[DFT-r2SCAN] MgPdO3 in R3c, (10-11) surface, ending in O over Mg, O and Pd: work function Φ = 5.64 eV
[DFT-r2SCAN] beta-brass (CuZn), (110) surface, outermost layer CuZn, subsurface CuZn: work function Φ = 4.78 eV
[DFT-r2SCAN] ordered W0.75Mo0.25(110) surface in #123, outermost layer half a layer of WMo, subsurface 2 W: work function Φ = 3.92 eV
[DFT-r2SCAN] CsCl-type AlIr(111) surface, outermost layer half a layer of Ir, subsurface Al: work function Φ = 4.89 eV
[DFT-r2SCAN] D03 CoFe3(100) surface, outermost layer 2 Fe, subsurface FeCo: work function Φ = 3.71 eV
[r2SCAN+rVV10] antiperovskite OSnSr3(111) surface in #221, outermost layer O, subsurface Sr3Sn: work function Φ = 3.70 eV
[DFT-r2SCAN] half-Heusler AuMnSb(111) surface, outermost layer Sb, subsurface Au: work function Φ = 5.04 eV
[DFT-r2SCAN] Cu3Fe2MgO8(01-12) surface in #166, outermost layer half a layer of Fe, subsurface Cu2O4: work function Φ = 5.99 eV
[DFT-r2SCAN] Ba5Si3(100) surface in #130, outermost layer Ba, subsurface Ba and Si: work function Φ = 2.09 eV
[DFT-r2SCAN] GeSe8V4(101) surface in #119, outermost layer half a layer of V, subsurface 2 Se: work function Φ = 4.74 eV
[DFT-r2SCAN] Sc2Mg2Ag in I4/mmm, (101) surface, ending in Sc over Sc: work function Φ = 3.28 eV
[DFT-r2SCAN] niggliite (PtSn), (10-10) surface, outermost layer Sn, subsurface 2 Pt: work function Φ = 4.45 eV
[DFT-r2SCAN] ScAuAl in P-62c, (11-22) surface, ending in AuAl over Sc: work function Φ = 4.31 eV
[DFT-r2SCAN] TmNiBi in F-43m, (100) surface, ending in half a plane of Ni over TmBi: work function Φ = 3.42 eV
[DFT-r2SCAN] Ni2ZrSn in Fm-3m, (100) surface, ending in ZrSn over 2 Ni: work function Φ = 3.55 eV
[DFT-r2SCAN] C14 MoBe2 in P63/mmc, (10-11) surface, ending in half a plane of Mo over 2 Be: work function Φ = 4.33 eV